Calculated properties

formula	case	theory	shortest W-W distance within the cluster [Å]	shortest distance to a surface Ru atom [Å]	net Bader charge on the cluster [e]	net Hirshfeld spin moment on the cluster [μB]	adhesion energy against the free cluster frozen in this shape (positive if bound) [eV]
W_5 cluster on the clean RuAl(110) surface	lowest-energy 3D or upright configuration	GGA-PBEsol	2.49	2.48	0.13	0.0	17.62